According to r²SCAN, cubic WIrAl (F-43m) has a volume of 17.2 Å^3/atom.

At the r²SCAN level, tetragonal LiSr4CuSe2F6 (P-4m2) shows a volume of 17.5 Å^3/atom.

According to r²SCAN, trigonal Zn6Hf7N14 (P3) has a volume of 12.5 Å^3/atom.

According to r²SCAN, cubic Sc6Ti6Ta4C15 (Im-3m) has a volume of 11.5 Å^3/atom.

At the r²SCAN level, orthorhombic Sc3Si2S (Pmma) shows a volume of 19.5 Å^3/atom.

According to r²SCAN, Ni3CuH (Pm-3m) has a volume of 9.0 Å^3/atom.

According to r2SCAN+rVV10, rhombohedral Mg3HgSe3S (R3m) has a volume of 25.8 Å^3/atom.

At the HSE06+D3 level, trigonal HgMo2Te4 (P-3m1) shows a volume of 23.9 Å^3/atom.

According to HSE06+D3, tetragonal HgCdGeS4 (I-4) has a volume of 22.6 Å^3/atom.

According to r²SCAN, cubic Sr4ThC9 (Im-3m) has a volume of 17.2 Å^3/atom.

At the r2SCAN+rVV10 level, monoclinic Cs3Pd4PbSn (Cm) shows a volume of 39.6 Å^3/atom.

According to r²SCAN, triclinic Mg16Ge16AsN31 (P1) has a volume of 12.0 Å^3/atom.

According to r²SCAN, rhombohedral LaGaTe2 (R-3m) has a volume of 34.8 Å^3/atom.

According to r2SCAN+rVV10, orthorhombic YBiS3 (Pnma) has a volume of 23.1 Å^3/atom.

According to r2SCANh, tetragonal ordered CdTe0.75Se0.25 (I-42m) has a volume of 33.6 Å^3/atom.

At the r²SCAN level, cubic Be7C2N2 (Fd-3m) shows a volume of 6.7 Å^3/atom.